Ti:HfO2 in the antipolar Pbca phase, 12.5 cation% Ti, coherent with the (111) plane of the polar phase at 0% biaxial strain, in its own most stable orientation, one SQS supercell (Hf28Ti4O64) / DFT-LDA (remark: not checked against measurements) / shortest edge length of the pseudo-cubic unit cell: 4.916 angstrom / intermediate edge length of the pseudocubic cell: 4.970 angstrom / long-axis lattice parameter of the pseudocubic cell: 5.151 angstrom
ferroelectric orthorhombic hafnium oxide, Y dopant on a Hf site complexed with H at an interstitial site, charge -2, C1 symmetry, local vibrational mode: the 2nd highest of 3 / HSE06 at r2SCAN's lattice / harmonic vibrational frequency (96-site supercell, single k-point): 1261 cm-1
W/Rh(2 ML)/Ru(0001) (single adatom, pseudomorphic film) / transition-state theory on PBEsol (remark: not checked against measurements; the added element's arrangement is assumed) / adatom hop rate per path along the easy diffusion direction at 25 °C: 3500 s⁻¹ / adatom hop rate per path along the easy diffusion direction at 100 °C: 220000 s⁻¹ / adatom hop rate per path along the easy diffusion direction at 250 °C: 2.4e+07 s⁻¹ / adatom hop rate per path along the easy diffusion direction at 400 °C: 3.3e+08 s⁻¹
gallium at the Σ13 (320)[001] symmetric tilt boundary of face-centered cubic Cu, Cu substitutional site, 1.3 Å off the boundary plane, 1 solute/0.69 nm² / r²SCAN (remark: this method missed its lab check) / segregation energy ΔE_seg from a bulk Cu substitutional site (negative if bound): -0.08 eV